At the r²SCAN+SOC level, ScGeTe(100) (#129) (thickness t = 17.2 Å) (remark: doubtful: it includes the strain energy of another functional's geometry) shows a γ_surf of 0.94 J m⁻². At the GGA-PBEsol level, MnCo2(001) (#63) (thickness t = 7.8 Å) (remark: doubtful) shows a γ_surf of 3.08 J m⁻². At the r²SCAN level, MgNiO3(100) (#62) (thickness t = 7.7 Å) shows a γ_surf of 1.75 J m⁻². At the GGA-PBEsol level, Sc4Pt2Ag(10-11) (#166) (thickness t = 3.9 Å) shows a γ_surf of 1.36 J m⁻². According to PET-OMat-S (machine-learned potential), RbCo3O6(010) (#12) (thickness t = 8.4 Å) has a γ_surf of 0.90 J m⁻². According to WC, the (110) surface of TiTaWAl (P4mm) (11.5 Å film) (remark: doubtful: it includes the strain energy of another functional's geometry) has a γ_surf of 2.46 J m⁻². According to r²SCAN, Y4AuAl3(110) (#123) (thickness t = 5.0 Å) has a γ_surf of 1.11 J m⁻². At the r²SCAN level, ordered Cd0.6Hg0.4S0.4Te0.6(11-20) (#160) (thickness t = 4.4 Å) shows a γ_surf of 0.17 J m⁻².